compound & space group & system & theory & bulk modulus [GPa] \\
\hline
D03 Fe$_3$Ga & Fm$\bar{3}$m & lattice parameters set to Fe$_3$Al values & PET-OMat-S (machine-learned potential) & 89 \\
InGaPAs & I2$_1$2$_1$2$_1$ & - & PBE & 60 \\
Mg3ZnO4 & P4/mmm & - & LDA & 171 \\
zincblende SiGe & - & - & PET-OMat-S (machine-learned potential) & 72 \\